Simulation summary

formula, symmetry, theory, result
Zn4Pt3PdCa2, P-4m2, r²SCAN, Ca 3d PDOS at E_F (states/eV/Ca atom) 0.26; Pd 4d PDOS at E_F (states/eV/Pd atom) 0.13; Pt 5d PDOS at E_F (states/eV/Pt atom) 0.15; Zn 3d PDOS at E_F (states/eV/Zn atom) 0.009
Cr5KO8, C2/m, r2SCAN+U shifted to the HSE06 gap, threshold energy for direct absorption of 1 per micrometer 4.53 eV; theoretical E_onset − E_g 0.25 eV; threshold energy for direct absorption of 10 per micrometer 4.84 eV; coefficient of direct absorption for 589 nm light 0.00 per μm; ideal solar cell efficiency for a 0.5 μm thick absorber with direct absorption only 0.0 %